Calculated properties

The reaction O-H* + MoF6 → O-MoF5* + HF at a full inhibitor layer of (dimethylamino)trimethylsilane (bound by SiMe3(NMe2) + H* → SiC3H9* + C2H7N; 2.8 per nm²) on amorphous SiO2 surface bearing 4.1 OH groups per nm² (surface cell area 1.45 nm²) was studied in rev-vdW-DF2//r2SCAN+rVV10 (remark: not checked against measurements; one patch of a glass that a learned potential made; the slab has a lower form), where its TS energy relative to separated reactants equals 1.71 eV, its E_a from the adsorbed state equals 1.98 eV, its reaction energy with the products still adsorbed, referenced to the separated reactants equals 0.65 eV and its reaction energy to the fully separated products, referenced to the separated reactants equals 0.96 eV. The reaction [C2H5O]* + Mo(NtBu)2(NMe2)2 → NMe2* + [C2H5O]Mo(NtBu)2(NMe2) (Mo(NtBu)2(NMe2)2 = bis(tert-butylimido)bis(dimethylamido)molybdenum) at a full inhibitor layer of ethanol (bound by EtOH → C2H5O* + ½ H2; 6.7 per nm²), less one molecule per cell, on clean (110) facet of W (surface cell area 1.48 nm²) was studied in optB88-vdW//r2SCAN+rVV10 (remark: not checked against measurements; a higher saddle may lie on the way; an inhibitor lifts off the surface, over an unknown barrier; an unconfirmed saddle; the reference layer relaxed to a lower form), where its TS energy relative to separated reactants equals 2.29 eV and its E_a from the adsorbed state equals 3.34 eV.